{"compound": "Nb4N3", "space_group": "I4/mmm", "system": "dissolved Y, rich limits set by the pure elements or spontaneous vacancies, ignoring other compounds", "method": "optB86b-vdW on r2SCAN geometries", "remark": "the same calculation in r2SCAN missed its lab check", "equilibrium activation energy of diffusion by Nb vacancies, from its most stable site (Nb-rich) [eV]": 5.86, "equilibrium activation energy of diffusion by Nb vacancies, from its most stable site (N-rich) [eV]": 3.85}
{"compound": "rutile tin(IV) oxide", "space_group": "P42/mnm", "system": "Rh substitutional on Sn, charge +1, spin 1, about D2h symmetry, nucleus: Rh with 6 O at 1.94 to 1.96 Å, part of the defect and with the most spin", "method": "DD-PBE0 on HSE06 geometries", "remark": "transition-metal guests' couplings missed their lab check; the orbital term is left out, and may be large", "isotropic ¹⁰³Rh hyperfine coupling a [MHz]": 39.6, "axial ¹⁰³Rh hyperfine coupling b (A∥ = a + 2b) [MHz]": -10.8}
{"compound": "intermediate of the gas-phase reaction Hf(CH3)2Cp2 + HOSiH2OSiH2OH → Hf(OSiH2OSiH2OH)(CH3)2Cp + CpH", "system": "singlet, whose only reacting bonds are the old H-O and the new H-C; path: direct proton transfer from the second OH; second reactant: a molecular model of a pair of neighbouring silanols; surface modeled: silica", "method": "r2SCAN-D4//ωB97X-D3(BJ)", "remark": "not checked against measurements", "enthalpy at 298 K relative to the separated reactants [kJ/mol]": -44.4}
{"compound": "Si(111)(2×2) + 15.6 F/nm², adsorbed on the bare adatom–rest-atom surface", "system": "surface area of 1.53 nm² per cell", "method": "rev-vdW-DF2//r2SCAN+rVV10", "remark": "a rebuilt layer, which a real surface needn't reach; r2SCAN+rVV10 missed its lab check on level shifts", "shift of the vacuum level from the unmodified surface (against the potential deep in the slab) [eV]": 1.24}
{"compound": "O vacancy near the interface of orthorhombic HfO2(100) on amorphous SiO2", "system": "5.8 Å into the orthorhombic HfO2 from interface 1, at a site bonded to 3 Hf, Fermi level at the VBM of orthorhombic HfO2, against O2 molecules", "method": "HISS", "remark": "one site in one model; not checked against measurements", "formation energy (charge +2) [eV]": -2.06, "formation energy (charge +1) [eV]": 2.23, "formation energy (charge 0) [eV]": 6.99, "formation energy (charge -1) [eV]": 13.08, "formation energy (charge -2) [eV]": 19.20}
{"compound": "SiCl/Rh(100)", "system": "in-plane cell area 1.16 nm²", "method": "r2SCAN+rVV10//rev-vdW-DF2", "remark": "lies above a mixture of thinner and denser layers in rev-vdW-DF2", "mean formation energy per adsorbate (3.4 per nm², against SiH4(g), HCl(g) and H2(g)) [eV]": -3.93, "mean formation energy per adsorbate (5.2 per nm², against SiH4(g), HCl(g) and H2(g)) [eV]": -3.96}
{"compound": "tungsten monocarbide", "space_group": "P-6m2", "system": "suspended (10-10)-oriented film, 3.03 nm in thickness,, asymmetric slab of 24 atomic layers, C-terminated top surface, T = 300 K, transport along [1-210]", "method": "RPBE on rescaled r2SCAN geometries", "remark": "not checked against measurements; functionals differ widely on its moments", "ballistic conductance per width (Fermi level shifted by -0.2 eV) [G₀/nm]": 21.4, "ballistic conductance per width (Fermi level shifted by -0.1 eV) [G₀/nm]": 19.4, "ballistic conductance per width (Fermi level shifted by +0.1 eV) [G₀/nm]": 15.3, "ballistic conductance per width (Fermi level shifted by +0.2 eV) [G₀/nm]": 13.2}
{"compound": "Ge(100)-(2×1), with one OH and one H on each dimer, and every OH on the same side of the row", "system": "Ti atom (in Cl3Ti; bonded to 3 Cl, and to O of the surface) of the adsorbed product of the step O-H* + TiCl4 → O-TiCl3* + HCl, coverage 0.78 per nm²", "method": "PBEsol ΔSCF on r2SCAN+rVV10 geometries", "remark": "not checked against measurements; the product may have lower forms; less sure, as electrons probably drifted into a level that the hole pulls down; less sure for a transition metal in a compound", "core-level Ti 2p3/2 binding-energy shift (relative to Ti bonded to 4 Cl in gaseous TiCl4) [eV]": -3.12}
{"compound": "amorphous In-Zn oxide (In:Zn = 5:1)", "system": "O atom (bonded to 4 In; 2.61 Å from the defect) at an O vacancy holding one H (charge -1; as H on metal; the missing O was bonded to 3 In; nearest metals In at 1.7 Å, In at 1.9 Å, In at 2.3 Å, Zn at 3.0 Å and In at 3.8 Å)", "method": "DFT (r2SCAN)", "remark": "such values missed their lab check; a learned potential made the glass; it may ionize in a larger cell; metals trap two of the electrons, and in HSE06 such forms are almost never as stable as charge +1", "quadrupole coupling C_Q of ¹⁷O [MHz]": 2.29, "field-gradient asymmetry η": 0.72}
{"compound": "additional beryllium atom in the amorphous Ta4N5 matrix", "system": "initial guess: largest voids, structure relaxed, mean across sites", "method": "DFT (r2SCAN)", "remark": "not checked against measurements; a learned potential made the glass; an estimate, as the glass settled further at some sites", "solution energy (against bulk Be) [eV]": -0.32}
{"compound": "OsAl", "space_group": "Pm-3m", "system": "interstitial I, most stable site, I takes a site of Al and pushes that atom out, I next to 8 Os and 7 Al, host Al displaced off the lattice sites, I taken from I2 gas", "method": "PBEsol on rescaled r2SCAN geometries", "remark": "not checked against measurements; the lowest interstitial has a host atom off its site, which may take a high barrier to reach; the small cell strains the interstitial, raising its energy", "solution energy (without zero-point energy) [eV]": 9.66, "solution energy (with zero-point energy from r2SCAN) [eV]": 9.69}
{"compound": "LiF (100) surface", "system": "ligand transfer F* + SiI4 → I* + SiFI3, which hands I to a top Li atom (originally bonded to 5 F), surface area of 1.18 nm² per cell", "method": "RPBE//r2SCAN+rVV10", "remark": "r2SCAN+rVV10 missed its lab check on barriers", "activation barrier (from the adsorbed state) [eV]": 1.07, "transition-state energy (relative to the separated reactants) [eV]": 1.37, "reverse barrier (from the adsorbed products) [eV]": 0.26}
{"compound": "amorphous Ga-Zn oxide (Ga:Zn = 2:1)", "system": "O atom (bonded to 2 Ga and 1 Zn; 2.88 Å from the defect) at interstitial H (charge -1; as a hydroxyl; nearest metals Ga at 2.5 Å, Ga at 2.7 Å, Ga at 3.1 Å, Ga at 3.3 Å and Ga at 3.3 Å)", "method": "HSE06 on r2SCAN geometries", "remark": "such values missed their lab check; a learned potential made the glass; metals trap two of the electrons; includes a lasting rearrangement of the glass", "quadrupole coupling C_Q of ¹⁷O [MHz]": 5.02}
{"compound": "aqueous Ge–N bond scission via acid hydrolysis with H3O⁺ in a GeF3-NH2 cluster representing the oxidized surface of germanium nitride", "system": "1 M etchant, 3 more waters treated explicitly, associative channel", "method": "B3LYP-D4/C-PCM", "remark": "this method missed its lab check", "Gibbs energy rise at 25 °C (between the two points that set ωB97M-V's barrier) [kJ/mol]": 96.5}
{"compound": "polar orthorhombic (Pca21) ZrO2 with Sn on 6.25% of the cation sites", "system": "clamped to the polar phase's (001) plane at -2% biaxial strain, in its own lowest orientation, one quasi-random Zr30Sn2O64 cell", "method": "r2SCAN+rVV10", "mean Bader charge of Sn [e]": 2.59, "mean Bader charge of Zr [e]": 2.69, "mean Bader charge of O [e]": -1.34}
{"compound": "combined attack of HF and H3O⁺ on a SiF3-NHBH2 cluster representing SiBN with Si–N bond rupture in aqueous medium", "system": "extra explicit H2O: 3, etchant: 1 mol/L, preassociated, mechanism: associative", "method": "ωB97M-V/SMD//B3LYP-D4", "remark": "this method missed its lab check; in ωB97M-V/SMD it lies below a neighboring minimum, so is no barrier from that side", "Gibbs energy of the third transition state relative to the separated reactants (Si-N breaks, 25 °C) [kJ/mol]": 9.5}